We ran r2SCAN + T-matrix and Boltzmann transport on a vacancy on As's site in indium monoarsenide (defect charge +3, conc. 1E20 cm-3, temp. 300 K, relaxation-time approx., w/o free-carrier scattering) (remark: this method missed its lab check on dopants that give free carriers; the defect's scattering is probably a little low; the host's gap nearly or wholly closes in this functional; a lower structure may have been missed; this charge state may not be the stable one) and found that its cut-off frequency below which phonon modes account for 50% of the lattice heat conduction is 0.73 THz and its mean free path below which phonons carry 50% of the heat is 250 nm.